{"compound": "PdGe2", "space_group": "Cmce", "method": "revTPSS", "density of states within about 0.4 eV of the Fermi level [states/eV per atom]": 0.347}
{"compound": "RhIr3O8", "space_group": "#65", "system": "+1% (001) biaxial strain", "method": "DFT-LDA", "density of states within about 0.4 eV of the Fermi level [states/eV per atom]": 0.477, "mean in-plane stress, positive in tension [GPa]": 4.566}
{"compound": "Ba2CoS2Br2", "space_group": "#139", "system": "ferromagnetic order", "method": "DFT (r2SCAN)", "density of states within about 0.4 eV of the Fermi level [states/eV per atom]": 0.254, "spin polarisation near the Fermi level [%]": -66.56, "largest spin moment on one atom [μB]": 2.044}
{"compound": "Hf6TaB7", "space_group": "#12", "method": "DFT (PBE)", "density of states within about 0.4 eV of the Fermi level [states/eV per atom]": 0.490}
{"compound": "NbSTe", "space_group": "#164", "system": "ordered, space group P3m1, 25% unlike pairs", "method": "rev-vdW-DF2", "density of states within about 0.4 eV of the Fermi level [states/eV per atom]": 0.675}
{"compound": "V2Al5", "space_group": "#127", "method": "LAK", "density of states within about 0.4 eV of the Fermi level [states/eV per atom]": 0.506}
{"compound": "W6MoN7", "space_group": "Cm", "system": "+1% uniaxial strain along [010]", "method": "DFT (PBE)", "density of states within about 0.4 eV of the Fermi level [states/eV per atom]": 0.533, "energy relative to the unstrained cell [meV/atom]": 1.643, "uniaxial stress, positive in tension [GPa]": 5.072}
{"compound": "Sn2Ta2TiSe10", "space_group": "P3m1", "method": "RPBE", "density of states within about 0.4 eV of the Fermi level [states/eV per atom]": 0.327}